DFT results

LAK ΔSCF on r2SCAN geometries run on amorphous InGaZnO4 of low density (5.53 g/cm³), O atom (neighbours Zn at 1.88 Å (which has 3 O), Zn at 1.93 Å (4 O), In at 2.01 Å (4 O); 3.39 Å from the defect) at an O vacancy (charge +2; the missing O was bonded to 2 In and 1 Zn; nearest metals Zn at 2.8 Å, In at 2.9 Å, Zn at 3.2 Å, In at 3.3 Å and Ga at 3.6 Å) (remark: not checked against measurements; a learned potential made the glass; without the cell's charged background, about 0.2 eV higher per unit of positive charge) finished: XPS chemical shift ΔEb of the O 1s level relative to its mean in the defect-free film = -0.10 eV
HSE06 ΔSCF on r2SCAN geometries run on monoclinic hafnia, H interstitial, charge -1, atom: O with 4 Hf at 2.09 to 2.30 Å, 2.2 Å from the defect (remark: such values missed their lab check) finished: O 1s binding energy shift with respect to the corresponding site in the pristine bulk = -0.58 eV, O 1s core-level binding energy shift relative to the average over O sites in the perfect crystal = -0.32 eV
r2SCAN ΔSCF on r2SCAN+rVV10 geometries run on hydroxylated α-cristobalite SiO₂(101) (single silanols, 4.9 OH/nm²), O atom (in C6H20HfN3O3Sn; bonded to Hf and Sn; accepting an H bond from O) of the adsorbed product of the step Sn-O-H* + Hf(NMe2)4 → Sn-O-Hf(NMe2)3* + HNMe2 (earlier: SnCl4 binds at O-H and loses Cl as HCl, then H2O replaces the grafted group's Cl with OH, releasing HCl (three times)), surface coverage 0.61 nm⁻² (remark: not checked against measurements; the product may have lower forms) finished: O 1s binding energy shift relative to O bonded to 2 H in gas-phase H₂O = -4.01 eV, initial-state contribution to the O 1s core-level shift relative to O bonded to 2 H in gas-phase H₂O = -0.17 eV, O 1s final-state shift (screening part only) vs. O bonded to 2 H in H₂O(g) = -3.84 eV
PBEsol ΔSCF on HSE06 geometries run on Al2O3 on GaN(0001), O atom (bonded to 1 H at 0.97 Å and 2 Al at 1.85 to 2.05 Å; bonded to the added H; 3.9 Å into the amorphous Al2O3 from the interface at the N face (000-1) of GaN) at interstitial H (charge +1; 3.5 Å into the amorphous Al2O3 from the interface at the N face (000-1) of GaN) in a stack (remark: atoms' shifts narrowly missed their lab check; one small model of the interface; the glass has partly ordered; includes a wider rearrangement of the stack) finished: O 1s binding energy shift relative to the average inside the defect-free amorphous Al₂O₃ = 1.20 eV, initial-state contribution to the O 1s core-level shift relative to the mean line position inside defect-free amorphous Al₂O₃ = 1.12 eV, core-hole relaxation contribution to the O 1s chemical shift vs. the defect-free a-Al₂O₃ interior average = 0.08 eV
r2SCAN ΔSCF run on rutile stannic oxide, F incorporated on the O sublattice next to Ga incorporated on the Sn sublattice, charge 0, atom: O with 1 Ga at 2.00 Å and 2 Sn at 2.05 to 2.06 Å, 2.0 Å from the defect (remark: such values missed their lab check) finished: O 1s BE shift vs. pristine crystal = -0.40 eV, initial-state O 1s binding-energy shift with respect to the pristine crystal = -0.36 eV, final-state term of the O 1s CLS (referenced to the defect-free bulk) = -0.04 eV
PBEsol ΔSCF on r2SCAN geometries run on β-Ga2O3 in C2/m, S on O's site next to interstitial O, charge 0, on the O site with 3 Ga at 1.84 to 1.94 Å, atom: O with 1 S at 1.55 Å and 2 Ga at 1.97 Å, part of the defect (remark: such values missed their lab check) finished: O 1s core-level binding energy shift relative to the average over O sites in the perfect crystal = 0.65 eV
LAK ΔSCF on r2SCAN geometries run on amorphous InGaZnO_x (In/Ga/Zn molar ratio 1/3/2), O atom (neighbours Ga at 1.93 Å (which has 4 O), Ga at 1.96 Å (4 O), Ga at 1.99 Å (4 O), In at 2.44 Å (4 O); 2.37 Å from the defect) at an O vacancy holding two H (charge 0; as two H on metals; the missing O was bonded to 2 In and 1 Ga; nearest metals In at 1.8 Å, Ga at 1.8 Å, In at 2.3 Å, Ga at 3.1 Å and Ga at 3.2 Å) (remark: not checked against measurements; a learned potential made the glass) finished: XPS chemical shift ΔEb of the O 1s level relative to its mean in the defect-free film = 0.42 eV
PBEsol ΔSCF on r2SCAN geometries run on alpha-Al2O3 in R-3c, F on O's site next to Mg on Al's site, charge 0, atom: O with 3 Al at 1.81 to 1.94 Å and 1 Mg at 1.93 Å, 1.9 Å from the defect (remark: such values missed their lab check) finished: O 1s BE shift vs. pristine crystal = -0.47 eV